Computed values

Formula  Symmetry  Case  Theory  Remark  Result
SiO₂  P6₄22  under uniaxial strain of +0.5% in the [11-20] direction  DFT-PBEsol  -  energy relative to the unstrained cell 0.126 meV/atom; uniaxial stress, positive in tension 0.631 GPa
In2PSb  P3m1  +0.5% uniaxial strain along [0001]  DFT (LDA)  -  energy relative to the unstrained cell 0.221 meV/atom; uniaxial stress, positive in tension 0.485 GPa
SnGeSb₄Se₈  Cm  under biaxial strain of -1.5% in the (010) plane  PET-OMat-S (machine-learned potential)  -  energy relative to the unstrained cell 2.276 meV/atom; mean in-plane stress, positive in tension -0.882 GPa
orthorhombic NiGe  Pnma  -1% biaxial strain in the (001) plane  MACE-MPA-0 (machine-learned potential)  -  energy relative to the unstrained cell 1.550 meV/atom; mean in-plane stress, positive in tension -1.833 GPa
MgZnGa₄O₈  F-43m  under biaxial strain of +2.4% in the (110) plane  DFT-PBE  -  energy relative to the unstrained cell 11.55 meV/atom; mean in-plane stress, positive in tension 7.219 GPa
bct Sn  I4/mmm  -1.2% biaxial strain in the (110) plane  PET-OMat-S (machine-learned potential)  -  energy relative to the unstrained cell 0.995 meV/atom; mean in-plane stress, positive in tension -0.428 GPa
Ge₁₃Si  R3m  under biaxial strain of -1.5% in the (10-10) plane  DFT-r2SCAN  -  energy relative to the unstrained cell 5.773 meV/atom; mean in-plane stress, positive in tension -2.758 GPa
MgPbBi₂  P4/mmm  under biaxial strain of -2.4% in the (001) plane  PET-OMAD-S (machine-learned potential)  -  energy relative to the unstrained cell 3.469 meV/atom; mean in-plane stress, positive in tension -0.741 GPa
alpha-SnS  Pnma  +3% biaxial strain in the (100) plane, other dimensions held  rev-vdW-DF2  -  energy relative to the unstrained cell 11.37 meV/atom; mean in-plane stress, positive in tension 2.341 GPa
ordered Si₀.₂₅Ge₀.₇₅O₂  C2  under uniaxial strain of -2% in the [010] direction  PET-OMAD-S (machine-learned potential)  -  energy relative to the unstrained cell 0.694 meV/atom; uniaxial stress, positive in tension -0.728 GPa
Hf₂ZrGeSi₂N₈  C2  under uniaxial strain of -1% in the [010] direction  DFT-PBEsol  -  energy relative to the unstrained cell 0.680 meV/atom; uniaxial stress, positive in tension -1.752 GPa
CdGe₂SiTe₅  P3m1  under biaxial strain of -2.4% in the (0001) plane  rev-vdW-DF2  doubtful  energy relative to the unstrained cell 4.061 meV/atom
RbOH  P21/m  +0.8% biaxial strain in the (001) plane  PET-OMAD-S (machine-learned potential)  -  energy relative to the unstrained cell 0.332 meV/atom; mean in-plane stress, positive in tension 0.402 GPa
Mo₂IrCo  P3m1  under biaxial strain of +1% in the (0001) plane  PET-OMat-S (machine-learned potential)  -  energy relative to the unstrained cell 4.002 meV/atom; mean in-plane stress, positive in tension 4.432 GPa
InAlAsSb  Pmm2  under biaxial strain of +2.4% in the (001) plane  PET-MAD-S 1.6 (machine-learned potential)  -  energy relative to the unstrained cell 7.373 meV/atom; mean in-plane stress, positive in tension 1.693 GPa
CsRbMg2Cl6  P-6m2  -1% biaxial strain in the (0001) plane  MACE-MPA-0 (machine-learned potential)  -  energy relative to the unstrained cell 0.571 meV/atom; mean in-plane stress, positive in tension -0.324 GPa
ordered Mg₀.₅Zn₀.₅O  R3m  under biaxial strain of +2% in the (10-10) plane  PET-MAD-S 1.6 (machine-learned potential)  -  energy relative to the unstrained cell 5.670 meV/atom; mean in-plane stress, positive in tension 3.855 GPa
Fe₇Co₅Ni₂  P2/m  under uniaxial strain of -2% in the [001] direction  EAM (force field)  -  energy relative to the unstrained cell 1.008 meV/atom; uniaxial stress, positive in tension -1.410 GPa
fluorite-type NiSi₂  -  under uniaxial strain of +1.5% in the [001] direction  GFN1-xTB (tight binding)  -  energy relative to the unstrained cell -0.370 meV/atom; uniaxial stress, positive in tension -0.368 GPa
TaNb3CN3  Pmm2  -0.5% uniaxial strain along [001]  PET-OMAD-S (machine-learned potential)  -  energy relative to the unstrained cell 0.373 meV/atom; uniaxial stress, positive in tension -2.242 GPa
InGaPAs  R3m  -1% biaxial strain in the (0001) plane  r2SCAN+D3(BJ)  -  energy relative to the unstrained cell 2.493 meV/atom; mean in-plane stress, positive in tension -1.557 GPa
GeBi₂Sb₂Te₇  P3m1  +3% equibiaxial strain in (0001), other strain components zero  DFT (LDA)  -  energy relative to the unstrained cell 16.94 meV/atom; mean in-plane stress, positive in tension 2.899 GPa
Ni₃In₂PBr  R3m  under biaxial strain of +1% in the (0001) plane  PET-OMat-S (machine-learned potential)  -  energy relative to the unstrained cell 1.329 meV/atom; mean in-plane stress, positive in tension 1.187 GPa
ordered In₀.₂₅Ga₀.₇₅As  P-43m  under biaxial strain of +1.2% in the (001) plane  GFN1-xTB (tight binding)  -  energy relative to the unstrained cell 1.587 meV/atom; mean in-plane stress, positive in tension 0.867 GPa